First-principles data

iron nickel oxide FeNiO<sub>2</sub> [P3m1, #156], biaxially strained by -2.4% in the (0001) plane by DFT-PBE (remark: doubtful) -> DOS within ~0.4 eV of E<sub>F</sub> 0.958 states/eV per atom, spin polarisation of the electronic states near the Fermi level -51.43 %, ΔE vs. the undeformed cell 10.19 meV atom⁻¹
CaMg<sub>4</sub>Ta intermetallic [P-6m2, #187], same cell size and shape as CaMg<sub>4</sub>Hf by revPBE -> DOS within ~0.4 eV of E<sub>F</sub> 0.820 states/eV per atom
cobalt nickel silicide CoNi<sub>3</sub>Si<sub>2</sub> [Pmc2<sub>1</sub>, #26] by SCAN -> DOS within ~0.4 eV of E<sub>F</sub> 0.485 states/eV per atom
ordered YPt<sub>4</sub>Ga<sub>0.5</sub>Al<sub>0.5</sub> [Cmmm, #65] by DFT-PBEsol -> DOS within ~0.4 eV of E<sub>F</sub> 0.390 states/eV per atom
vanadium aluminum carbide V<sub>3</sub>AlC<sub>2</sub> [P6<sub>3</sub>/mmc, #194] by r²SCAN+rVV10 -> DOS within ~0.4 eV of E<sub>F</sub> 0.463 states/eV per atom
ordered TaMoS<sub>2.5</sub>Se<sub>1.5</sub> [Pm, #6], [100]–[010] shear strain: +4.5% by DFT (LDA) (remark: doubtful) -> DOS within ~0.4 eV of E<sub>F</sub> 0.468 states/eV per atom
tantalum vanadium carbide Ta<sub>6</sub>VC<sub>7</sub> [Immm, #71] by DFT-r2SCAN -> DOS within ~0.4 eV of E<sub>F</sub> 0.367 states/eV per atom
PtNi<sub>4</sub>CuAl<sub>6</sub> intermetallic [Pm, #6], uniaxial strain ε = +1% along [010] by DFT-r2SCAN -> DOS within ~0.4 eV of E<sub>F</sub> 0.312 states/eV per atom
ordered Na<sub>0.5</sub>Li<sub>0.5</sub>Ti<sub>2</sub>O<sub>3</sub> [P-3m1, #164] by DFT (LDA) -> DOS within ~0.4 eV of E<sub>F</sub> 0.342 states/eV per atom
ordered ZrS<sub>0.25</sub>Se<sub>1.5</sub>Te<sub>0.25</sub> [P3m1, #156], biaxially strained by +0.5% in the (0001) plane by GFN1-xTB (tight binding) (remark: doubtful: it relaxed to a cell whose proportions differ from the given one's by over 8%) -> DOS within ~0.4 eV of E<sub>F</sub> 0.517 states/eV per atom, ΔE vs. the undeformed cell 0.388 meV atom⁻¹, mean in-plane stress (negative in compression) 0.447 GPa
gold aluminum telluride AuAlTe<sub>2</sub> [P-6m2, #187] by PBE+D3(BJ) -> DOS within ~0.4 eV of E<sub>F</sub> 0.604 states/eV per atom
Ru<sub>11</sub>Rh intermetallic [Pmm2, #25] by LAK -> DOS within ~0.4 eV of E<sub>F</sub> 0.845 states/eV per atom
lithium gold antimonide LiAuSb [P4/nmm, #129] by DFT (LDA) -> DOS within ~0.4 eV of E<sub>F</sub> 0.478 states/eV per atom
ReFePt<sub>2</sub> intermetallic [Pmmm, #47], same cell size and shape as MnFePt<sub>2</sub> by DFT-PBE -> DOS within ~0.4 eV of E<sub>F</sub> 1.111 states/eV per atom, largest local magnetic moment (spin contribution) 2.723 μ_B
Ge<sub>2</sub>Si<sub>5</sub>C<sub>5</sub> [P3m1, #156], under 1 GPa by rev-vdW-DF2 (remark: doubtful: this method may have relaxed the cell to another structure than the given one) -> DOS within ~0.4 eV of E<sub>F</sub> 0.191 states/eV per atom
AlB<sub>2</sub>As<sub>3</sub> [P3m1, #156] by DFT-r2SCAN (remark: doubtful: the average over energy may be far from the value at the Fermi level itself, and can even change the other way) -> DOS within ~0.4 eV of E<sub>F</sub> 0.210 states/eV per atom